First-principles data

tetragonal Rh8Ni (110) [I4/mmm, No. 139], film thickness 11.3 Å | HSE | electronic DOS in a window of about ±0.2 eV centered on the Fermi energy 0.979 states/eV per atom
monoclinic FeAs4 [C2/m, No. 12] | GGA-PBEsol | electronic DOS in a window of about ±0.2 eV centered on the Fermi energy 0.086 states/eV per atom | G_Hill 76.45 GPa | VRH Young's modulus 187.6 GPa | Poisson's ratio from the Hill-averaged bulk and shear moduli 0.227 | polycrystalline longitudinal sound velocity 5.706 km s⁻¹ | polycrystalline transverse sound velocity 3.392 km s⁻¹
rhombohedral Fe5Al2 (10-11) [R-3m, No. 166], film thickness 10.2 Å | LDA | electronic DOS in a window of about ±0.2 eV centered on the Fermi energy 0.928 states/eV per atom | spin polarization near EF -40.83 % | maximum local spin moment 2.734 μ_B
rhombohedral Hf2CSe (11-20) [R3m, No. 160], film thickness 10.1 Å | HSE03 | electronic DOS in a window of about ±0.2 eV centered on the Fermi energy 0.270 states/eV per atom